formula  space group  system  theory  result
alpha-CsHF2  I4/mcm  -  DFT (PBEsol)  Voigt–Reuss–Hill shear modulus 8.36 GPa; Young's modulus (Voigt–Reuss–Hill average) 22.25 GPa; elastic constant C11 30.95 GPa; elastic constant C12 19.25 GPa; elastic constant C13 14.03 GPa
MgTiSe3  R-3  -  DFT (PBEsol)  Voigt–Reuss–Hill shear modulus 27.26 GPa; Young's modulus (Voigt–Reuss–Hill average) 71.67 GPa; elastic constant C11 103.0 GPa; elastic constant C12 44.22 GPa; elastic constant C13 46.36 GPa
TaTiN2  P-6m2, No. 187  -  PET-OMat-S (machine-learned potential)  Voigt–Reuss–Hill shear modulus 148.2 GPa; Young's modulus (Voigt–Reuss–Hill average) 381.6 GPa; elastic constant C11 561.5 GPa; elastic constant C12 195.1 GPa; elastic constant C13 152.4 GPa; elastic constant C33 570.4 GPa
magnesium germanium nitride (MgGeN2)  R3m, No. 160  +1.5% equibiaxial strain in (0001)  DFT (PBEsol)  Voigt–Reuss–Hill shear modulus 67.93 GPa; Young's modulus (Voigt–Reuss–Hill average) 172.4 GPa; elastic constant C11 233.5 GPa; elastic constant C12 80.27 GPa; elastic constant C13 53.35 GPa; elastic constant C33 280.9 GPa
LiZnSb  P4/nmm  -  SevenNet-0 (machine-learned potential)  Voigt–Reuss–Hill shear modulus 7.23 GPa; Young's modulus (Voigt–Reuss–Hill average) 20.24 GPa; elastic constant C11 50.98 GPa; elastic constant C12 21.88 GPa; elastic constant C13 26.59 GPa; elastic constant C33 51.66 GPa
NiYSb  F-43m, No. 216  -  PET-OMAD-S (machine-learned potential)  Voigt–Reuss–Hill shear modulus 58.04 GPa; Young's modulus (Voigt–Reuss–Hill average) 145.0 GPa; elastic constant C11 196.7 GPa; elastic constant C12 46.39 GPa; elastic constant C44 48.79 GPa; maximum phonon frequency at Γ (simulation cell) 206.5 cm⁻¹
Al2InN3  P3m1, No. 156  -  DFT (PBEsol)  Voigt–Reuss–Hill shear modulus 85.00 GPa; Young's modulus (Voigt–Reuss–Hill average) 219.1 GPa; elastic constant C11 306.9 GPa; elastic constant C12 107.2 GPa; elastic constant C13 88.19 GPa
zinc-blende AlP  F-43m  -1% biaxial strain in the (001) plane  DFT (PBEsol)  Voigt–Reuss–Hill shear modulus 45.87 GPa; Young's modulus (Voigt–Reuss–Hill average) 117.7 GPa; energy difference ΔE with respect to the unstrained lattice 1.660 meV per atom; average of the two in-plane principal stresses (tension taken as positive) -1.307 GPa; ν_VRH 0.283